- gas-phase reaction SiBr4 + CH3SH → SiBr3SCH3 + HBr: CCSD(T)//ωB97X-D3(BJ) (remark: the same calculation in ωB97M-V missed its lab check on activation energies; part of the path wasn't followed, so the barrier may be higher; its basis overbinds saddles with such heavy atoms, so the barrier is probably too low) enthalpy of activation at 298 K (singlet pathway, from separated reactants) 116.8 kJ mol⁻¹
- amorphous gallium zinc oxide with an atomic Ga:Zn ratio of 1:1, O atom (bonded to 2 Ga and 1 Zn; 2.44 Å from the defect) at an O vacancy holding one H (charge -1; as H on metal; the missing O was bonded to 2 Ga and 1 Zn; nearest metals Ga at 1.2 Å, Ga at 1.8 Å, Zn at 2.1 Å, Ga at 3.4 Å and Ga at 3.7 Å): HSE06 on r2SCAN geometries (remark: such values missed their lab check; a learned potential made the glass; metals trap two of the electrons; the sign means little, as η is near 1) ¹⁷O quadrupole coupling C_Q (eQV_zz/h) 3.77 MHz
- first activated complex formed as H3PO4 splits the silicon–nitrogen bond of SiF3-NHBH2 (a cluster mimicking SiBN) in aqueous solution, 3 further explicit waters, etchant at 1 mol/L, associative path; at this point: Si-O forms: ωB97M-V/SMD//B3LYP-D4 Wiberg bond order (WBO) of the silicon–nitrogen bond to the leaving group 0.75, intrinsic atomic orbital partial charge on the central silicon atom 2.04 e, IAO partial charge of the leaving nitrogen atom -0.98 e, WBI(Si–O, forming) 0.21
- β-gallium sesquioxide, oxygen vacancy paired with a zirconium-on-gallium substitution, Ga site: 6-fold O coordination, mean distance 2.00 Å, O site: 3-fold Ga coordination, mean distance 1.87 Å, net moment 0 μB (q = +1) and 1 μB (q = 0): r2SCAN (remark: the pair isn't bound at some charges; one charge would lose its carrier to a band; the host also self-traps holes; such energies were too low in their lab check) vertical optical emission energy, defect to valence band, charge 0 before capture 1.98 eV
- the reaction MoO2(acac)2* → MoO2(CH3C(O)CC(CH3)O)(acac)* + H* on Mo(110) precovered with 1.7 acac per nm², 1.75 nm² cell, acac: acetylacetonate: rev-vdW-DF2 (remark: the barrier may be too high, as the path starts above the reactants' lowest state; the layer rearranges into a higher form than its reference, and a lower one may exist; the search may have missed a lower arrangement of the layer) length of the breaking C-H bond in the transition state 1.54 Å, imaginary frequency of the transition state (magnitude, rigid slab) 1138 cm-1, Q_ads^TS (Bader, net) -2.82 e, ΔZPE‡ (forward) -0.20 eV
- monoclinic HfO2 (P21/c), C on O's site next to Sn on Hf's site, charge -1, spin 1/2, on the O site with 4 Hf at a mean 2.20 Å, about C1 symmetry, nucleus: Hf with 6 O at 2.05 to 2.28 Å and 1 C at 2.31 Å, 2.31 Å from the atom with the most spin: HSE06 (remark: this charge is never the stable one) spin-up minus spin-down electron count in the atom's Voronoi cell 0.073 electrons, s-orbital spin population in the atom's PAW sphere 0.003 electrons, spin-up minus spin-down p occupation in the atom's PAW sphere 0.008 electrons, d contribution to the site's PAW-sphere spin magnetisation 0.054 electrons
- nitrogen adatom on Si-terminated CoSi2(111) bearing 9.9 preadsorbed nitrogen atoms per square nanometre, supercell area of 1.12 nm²: rev-vdW-DF2 (remark: the surface itself rearranges; the layer rearranges into a higher form than its reference, and a lower one may exist; may include a further rebuilding of the surface) net atoms-in-molecules (AIM) charge of the adsorbate -2.03 e, adsorption-induced work function change -0.01 eV, highest harmonic vibrational frequency of the adsorbate 823 cm-1
- vacant O site near the boundary between Al2O3 and Al0.25Ga0.75N(0001), Al0.25Ga0.75N(0001)/a-Al2O3, Ga face, interface 1, 3.1 Å into a-Al2O3, site coordinated by 3 Al: HSE06 (remark: one site in one model; this method missed its lab check) A_iso(27Al) of the atom with the highest spin population, q = +1 734.5 MHz
- otherwise chlorine-covered germanium (001)-(2×1) surface, reaction Br* + H* → HBr(g) (recombinative desorption) at the two atoms of one dimer (Ge-Br and Sn-H), 2.56 nm² supercell: r2SCAN+rVV10 R(Br-H) in the transition-state geometry, new bond 1.65 Å, R(Sn-H) in the transition-state geometry, bond broken 2.13 Å, R(Ge-Br) in the transition-state geometry, bond broken 2.57 Å, lower bound on the TS imaginary frequency 356 cm-1
- gaseous Hf(OMe)4(SMe2), name: (dimethyl sulfide)tetramethoxohafnium: G0W0@ωB97X-D3(BJ)//ωB97X-D3(BJ) (remark: not checked against measurements) binding energy of occupied level 13, counted from the highest, with levels of like energy grouped 15.0 eV, binding energy of occupied level 14, counted from the highest, with levels of like energy grouped 15.1 eV, binding energy of occupied level 15, counted from the highest, with levels of like energy grouped 15.2 eV, binding energy of occupied level 16, counted from the highest, with levels of like energy grouped 15.7 eV, binding energy of occupied level 17, counted from the highest, with levels of like energy grouped 19.9 eV, binding energy of occupied level 18, counted from the highest, with levels of like energy grouped 21.4 eV
- carborundum (F-43m, No. 216), B_C at the Si core of the 90° Shockley partial dislocation, Burgers vector 1/6⟨112⟩, line along ⟨110⟩, glide plane (111), core structure: glide set, with the double-period reconstruction, one defect per 12.3 Å of line: r2SCAN (remark: this method missed its lab check in Si) defect–dislocation binding energy at midgap EF, q = +1 at the core and q = -1 in the bulk, positive for attraction 1.53 eV, Eb to the dislocation (q = +1, Eb > 0 attractive) 2.81 eV, Eb to the dislocation (q = 0, Eb > 0 attractive) 1.56 eV, Eb to the dislocation (q = -1, Eb > 0 attractive) 1.02 eV
- hafnium zirconate (Pc, No. 7), nitrogen-on-oxygen substitution paired with a gallium-on-hafnium substitution, polar orthorhombic phase, Hf and Zr in alternate (001) planes, charge +1, at a 3-fold site of O, C1 symmetry, local vibrational mode: the only one, mainly a stretch of O-N: HSE06 at r2SCAN's lattice (remark: its lab check passed, but had no case like this) harmonic wavenumber 1074 cm-1